Calculated properties

* F-43m indium phosphide (111)A with a R-3m Ge4As2Te7 (0001) overlayer, lattice match 2: r²SCAN+rVV10 work of separation 0.445 J/m², shortest distance across 3.11 Å, interface dipole -0.195 eV
* Rh2HfSi (Cmcm): r²SCAN shear modulus 68 GPa, Young's modulus 184 GPa